{"formula": "BN", "sg": "F-43m", "case": "(111)[1-10] shear loading, all other σ_ij = 0", "xc": "r2SCAN", "τ_true(γ = 1.4%) [GPa]": 5.05, "τ_true(γ = 3.5%) [GPa]": 12.6, "τ_true(γ = 7%) [GPa]": 24.8, "τ_true(γ = 10.5%) [GPa]": 36.3, "τ_true(γ = 14%) [GPa]": 46.8, "τ_true(γ = 17.5%) [GPa]": 56.0}
{"formula": "t-Hf0.5Zr0.5O2:Al (P42/nmc) with 6.25% Al on the cation sublattice and 1.56% charge-compensating V_O on the O sublattice", "case": "Hf15Zr15Al2O63 SQS supercell, one configuration, matched to the polar phase's (111) plane at -1% biaxial strain, own lowest-energy orientation", "xc": "r2SCAN+rVV10", "remark": "the tetragonal cell is distorted, and is tetragonal only on average", "mean Born effective charge on Al atoms [e]": 3.27, "mean Born effective charge on Hf atoms [e]": 5.19, "mean Born effective charge on Zr atoms [e]": 5.30, "mean Born effective charge on O atoms [e]": -2.60}
{"formula": "shorted SrRuO3(001)/BaTiO3(001)/SrRuO3(001) MFM stack (tetragonal P4mm ferroelectric, RuO2 electrode termination)", "case": "17 cation planes thick, ending in BaO, cubic perovskite SrRuO3 strained to fit the film, abrupt single-domain model, with Pb in place of all the outermost cations at its top interface, polarized away from the top interface", "xc": "LDA on r2SCAN+rVV10 geometries", "remark": "not checked against measurements; a band edge is near the Fermi level in r2SCAN+rVV10, so carriers may spill into the film; sensitive to spin in the reference capacitor", "change in electron barrier height at the top interface relative to the stoichiometric interface [eV]": -0.12}
{"formula": "amorphous indium-zinc oxide (2:1 In:Zn)", "case": "O atom (bonded to 3 In and 1 Zn; 3.30 Å from the defect) at an O vacancy holding one H (charge +1; as H on metal; the missing O was bonded to 3 In and 1 Zn; nearest metals Zn at 2.2 Å, In at 2.2 Å, In at 2.3 Å, In at 2.3 Å and Zn at 3.4 Å)", "xc": "r2SCAN", "remark": "not checked against measurements; a learned potential made the glass; without the cell's charged background, about 0.2 eV higher per unit of positive charge; with the core hole its sign may differ", "O 1s XPS binding energy shift (initial-state approximation) referenced to the mean of all O sites in the defect-free film [eV]": 0.03, "defect-induced initial-state shift in the O 1s binding energy of the same atom [eV]": -0.17}
{"formula": "amorphous multicomponent oxide with In, Ga and Zn cations in a mole ratio of 3:1:1", "case": "O atom (bonded to 4 In at 2.18 to 2.29 Å), undefected host, quenched structure no. 1", "xc": "r2SCAN with semicore states", "remark": "such values missed their lab check; a learned potential made the glass; the sign means little, as η is near 1", "¹⁷O quadrupole coupling C_Q (eQV_zz/h) [MHz]": -2.40}
{"formula": "amorphous InGaZnO4 (cooled at 270 K/ps)", "case": "Zn atom (neighbours O at 1.95, 1.97 and 1.98 Å; nearest metal Zn at 2.69 Å; 1.92 Å from the defect) at an O vacancy (charge +1; the missing O was bonded to 2 In and 2 Zn; nearest metals Zn at 1.9 Å, In at 2.2 Å, In at 2.3 Å, Zn at 2.5 Å and Zn at 3.2 Å)", "xc": "LAK on r2SCAN geometries", "remark": "not checked against measurements; a learned potential made the glass; the isotropic part lacks core polarization; this form is never the stable one in HSE06", "⁶⁷Zn isotropic hf coupling [MHz]": 137, "⁶⁷Zn hyperfine tensor eigenvalue closest to zero [MHz]": 129, "⁶⁷Zn HFC tensor principal value of intermediate magnitude [MHz]": 131, "⁶⁷Zn hyperfine tensor eigenvalue of greatest magnitude [MHz]": 151}
{"formula": "thermal ALD of RuAl on Al-terminated RuAl(100) from Ru(acac)2(CO)2, then AlCl3, then H2", "case": "doses: 10 Pa for 2 s then 100 Pa for 10 s then 100 Pa for 10 s, with 5 s purges, acac: acetylacetonate", "xc": "a mean-field microkinetic model on rev-vdW-DF2 (worse than guessing on published processes)", "remark": "this model missed its lab check; the model has no sink for the precursor's carbon, so any that stays limits growth; saturation is unsure, as dense layers rebuild the surface; no growth of RuAl, with solid C favoured; that may be false, as this functional puts deposition too far uphill", "net areal density of Al atoms added per cycle at 100 °C [atoms/nm²]": 0.00, "net areal density of Ru atoms added per cycle at 100 °C [atoms/nm²]": 0.00}
{"formula": "TiSi2", "sg": "Fddd", "case": "V_Si–He complex", "xc": "PBEsol on rescaled r2SCAN geometries", "remark": "not checked against measurements", "log₁₀ c_v for 50% He trapping at 100 °C (c_v in vacancies per host atom)": -35.8, "log₁₀ c_v for 50% He trapping at 400 °C (c_v in vacancies per host atom)": -20.0, "log₁₀ c_v for 50% He trapping at 800 °C (c_v in vacancies per host atom)": -12.6}